{"compound": "monoclinic LiOH·H2O", "space_group": "C2/m", "system": "at 300 K", "method": "r2SCAN+rVV10", "lattice component of thermal conductivity (κl) [W m⁻¹ K⁻¹]": 6.9, "lattice thermal conductivity κ_pure of isotopically pure material [W m⁻¹ K⁻¹]": 6.9, "lattice contribution to the thermal diffusivity [mm²/s]": 2.5, "anharmonic linewidth/frequency (heat-capacity-weighted, %)": 2.9}
{"compound": "monoclinic VAg3O4", "space_group": "C2/c", "method": "r2SCAN + spin-orbit coupling", "remark": "The undoped crystal's own electrons and holes change the coefficient by 10 μV/K or more up to 10¹⁸ per cm³ at 900 K, and the second set's often at heavier doping and lower temperature too. Those values hang on the gap, and on giving electrons and holes the same relaxation time. r2SCAN usually makes a gap too narrow. HSE06 gives these bands a gap of 2.03 eV", "undoped thermopower at 900 K with ∇T along the direction of best electrical conduction [uV/K]": -23, "intrinsic S at T = 600 K along the principal axis with the smallest σ [uV/K]": 21}
{"compound": "monoclinic LaAs2P3", "space_group": "P2_1/m", "system": "Se substituting for P (SeP), site 2e at 0.28 0.25 0.93", "method": "HSE06 hybrid DFT", "remark": "further charges may be stable", "charge-state transition level (+1/-1) referenced to the VBM [eV]": 0.02, "charge-state transition level (+1/-1) under the CBM [eV]": 0.07}
{"compound": "ZrMo2O8", "space_group": "C2/m", "system": "Nb on Zr's site, in the growth that favours it most", "method": "r2SCAN+rVV10 with HSE06 band edges", "midgap formation energy [eV]": -0.59}
{"compound": "orthorhombic Cd2MgS3", "space_group": "Imm2", "method": "r2SCAN meta-GGA", "polaron mass for holes [mₑ]": 1.2}
{"compound": "potassium hexafluorosilicate (111) on a Sb2TeSe2 (0001) substrate", "method": "r2SCAN+rVV10", "interface dipole [eV]": -0.34}
{"compound": "tetragonal Bi2CaO6(100)", "space_group": "P4_2/mnm", "system": "outermost layer O, subsurface 2 O and CaBi2", "method": "r2SCAN meta-GGA", "direction-averaged surface stress (tensile positive) [N/m]": -0.6}
{"compound": "CdC2O4", "space_group": "P21/c", "system": "at 300 K", "method": "r2SCAN meta-GGA", "phonon thermal conductivity parallel to c [W m⁻¹ K⁻¹]": 3.9}
{"compound": "rhombohedral Zr7Ba2O16", "space_group": "R-3", "system": "Ba antisite on the Zr site (BaZr), site 18f at 0.0 0.37 0.88, in the growth that favours it most", "method": "r2SCAN with HSE06 band edges", "remark": "further charges may be stable", "midgap formation energy [eV]": 2.48}
{"compound": "Y3IrPd2In3", "space_group": "P-62m", "method": "r2SCAN meta-GGA", "Vzz at the Ir nucleus [×10²¹ V/m²]": 12.6, "EFG asymmetry (Ir)": 0.00, "Ir quadrupolar coupling constant CQ (absolute value) [MHz]": 248, "highest nuclear quadrupole resonance frequency of iridium [MHz]": 124}
{"compound": "amorphous As13Sb10Se77", "method": "r2SCAN+D3", "remark": "a learned potential made the glass; the network and its density may be an artifact of the potential", "E_form [eV atom⁻¹]": -0.008}
{"compound": "cubic InNi2O4", "space_group": "Fd-3m", "method": "r2SCAN+U", "C_abs/V of a small sphere in water (400–700 nm) [μm²/μm³]": 15, "C_abs/V of a small sphere in water (700–1350 nm) [μm²/μm³]": 15}
{"compound": "orthorhombic AuAg3Sr4", "space_group": "Pmm2", "method": "r2SCAN meta-GGA", "Vzz at the Au nucleus [×10²¹ V/m²]": 11.7, "EFG asymmetry (Au)": 0.74, "Au quadrupolar coupling constant CQ (absolute value) [MHz]": 155, "highest nuclear quadrupole resonance frequency of gold [MHz]": 84.2}
{"compound": "rhombohedral Ag2Ba3", "space_group": "R-3", "method": "r2SCAN meta-GGA", "shortest Ag–Ag bond length [angstrom]": 3.00, "Ba–Ag nearest-neighbor distance [angstrom]": 3.42}
{"compound": "scheelite-type ScVO4", "space_group": "I41/a", "system": "Fe on Sc's site", "method": "r2SCAN with HSE06 band edges", "charge-state transition level (+3/0) referenced to the VBM [eV]": 0.72, "charge-state transition level (+3/0) under the CBM [eV]": 3.26}
{"compound": "rhombohedral Pb5I2F8", "space_group": "R3m", "system": "valence-band holes", "method": "r2SCAN + spin-orbit coupling", "thermopower S with 1e+18 carriers/cm³ at 900 K [uV/K]": 620, "thermopower S with 1e+19 carriers/cm³ at 900 K [uV/K]": 423, "thermopower S with 1e+20 carriers/cm³ at 900 K [uV/K]": 234, "thermopower S with 1e+21 carriers/cm³ at 900 K [uV/K]": 115}
{"compound": "rhombohedral Bi3SbTe6", "space_group": "R-3m", "system": "I substituting for Te (ITe), site 3a at 0 0 0", "method": "HSE06 hybrid DFT", "remark": "further charges may be stable", "charge-state transition level (+1/0) referenced to the VBM [eV]": 0.74}
{"compound": "trigonal Sn2Sb2Te5", "space_group": "P-3m1", "system": "electrons in the conduction band", "method": "r2SCAN + spin-orbit coupling", "remark": "The undoped crystal's own electrons and holes change the coefficient by 10 μV/K or more up to 10¹⁸ per cm³ at 300 K, up to 10¹⁹ at 600 K and up to 10²⁰ at 900 K, and the second set's often at heavier doping and lower temperature too. Those values, of which some even have their sign reversed, hang on the gap, and on giving electrons and holes the same relaxation time. r2SCAN usually makes a gap too narrow. HSE06 gives these bands a gap of 0.15 eV", "thermopower S with 1e+19 carriers/cm³ at 600 K [uV/K]": 16, "thermopower S with 1e+20 carriers/cm³ at 600 K [uV/K]": -136, "thermopower S with 1e+21 carriers/cm³ at 600 K [uV/K]": -98}
{"compound": "tetragonal Fe6Ge2N", "space_group": "P4/mmm", "method": "r2SCAN + spin-orbit coupling", "magnetic anisotropy constant K [MJ/m³]": -0.41, "magnetic anisotropy energy (MAE) [meV per magnetic atom]": -0.045}
{"compound": "tetragonal Al2Pt9Cr", "space_group": "P4/mmm", "method": "r2SCAN + spin-orbit coupling", "orbital magnetic moment of chromium with spins along [110] [Bohr magnetons]": 0.113}
{"compound": "orthorhombic Pt3Co2Cr", "space_group": "Cmmm", "method": "r2SCAN + spin-orbit coupling", "m_orb(Cr) for M ∥ c [Bohr magnetons]": 0.018}
{"compound": "gallium arsenide–In0.4375Al0.4375Ga0.125P heterointerface on GaAs(001)", "method": "HSE06 + spin-orbit coupling", "conduction band discontinuity ΔEc (positive if higher in In0.4375Al0.4375Ga0.125P) [eV]": 0.221}
{"compound": "double perovskite WCaSr2O6", "space_group": "P2_1/c", "system": "La substituting for Ca (LaCa), in the growth that favours it most", "method": "r2SCAN with HSE06 band edges", "remark": "further charges may be stable", "midgap formation energy [eV]": -0.85}
{"compound": "Cs2HgCdBr6", "space_group": "P21/c", "method": "r2SCAN+rVV10", "Hg quadrupolar coupling constant CQ (absolute value) [MHz]": 119, "highest nuclear quadrupole resonance frequency of mercury [MHz]": 62.9}
{"compound": "Al0.875Ga0.125N–In0.1875Ga0.8125N heterointerface on GaN(0001)", "method": "HSE06 + spin-orbit coupling", "remark": "this method failed a lab check: barrier for holes", "valence band discontinuity ΔEv (positive if higher in Al0.875Ga0.125N) [eV]": -0.648}
{"compound": "tetragonal VNbCu6Te8", "space_group": "P-42m", "system": "Gd substituting for Cu (Gd_Cu), site 2g at 0 0 0.25", "method": "r2SCAN+rVV10 with HSE06 band edges", "remark": "further charges may be stable; 4f levels left out", "charge-state transition level (+2/+1) referenced to the VBM [eV]": 0.11}
{"compound": "tetragonal Zn3IrLa4", "space_group": "P4/mmm", "method": "r2SCAN meta-GGA", "net magnetization [Bohr magnetons per atom]": 0.00}
{"compound": "tantalum nitride (11-20) [P-62m] on a hafnium silicate (110) substrate", "method": "r2SCAN+rVV10", "interface dipole [eV]": -0.24}
{"compound": "tetragonal FeNiTe2", "space_group": "P-4m2", "method": "r2SCAN + spin-orbit coupling", "magnetic anisotropy constant K [MJ/m³]": -0.21, "magnetic anisotropy energy (MAE) [meV per magnetic atom]": -0.12}
{"compound": "C2/m Al2O3(100) on Imma Zn2SnO4(011) [spinel (111)]", "method": "r2SCAN+rVV10", "ideal work of separation (W_sep) [J/m²]": 1.47, "minimum distance across the interface d_min [angstrom]": 1.87, "interface dipole [eV]": 0.41}
{"compound": "tetragonal Al3Cr4", "space_group": "I4/mmm", "method": "r2SCAN + spin-orbit coupling", "magnetic anisotropy constant K [MJ/m³]": 0.24, "magnetic anisotropy energy (MAE) [meV per magnetic atom]": 0.036}
{"compound": "Ca8PtAu2", "space_group": "C2/m", "method": "r2SCAN meta-GGA", "Vzz at the Pt nucleus [×10²¹ V/m²]": -7.68, "EFG asymmetry (Pt)": 0.95, "Vzz at the Au nucleus [×10²¹ V/m²]": -13.9, "EFG asymmetry (Au)": 0.54, "Au quadrupolar coupling constant CQ (absolute value) [MHz]": 184, "highest nuclear quadrupole resonance frequency of gold [MHz]": 96.2}